First-principles data

Measurements on unstrained Ga2O3 (β, C2/m) find a smallest direct gap of 4.9 eV (ARPES). Rh2O3(II)-type gallium(III) oxide (+1% [001] uniaxial strain) was studied in GGA-PBEsol, where its calculated E<sub>g</sub>^dir equals 2.523 eV.
Mg2Cu6B (Fm-3m) was studied in HSE, where its lowest optical-branch frequency at the BZ center (negative for an imaginary mode) equals 85.76 cm-1.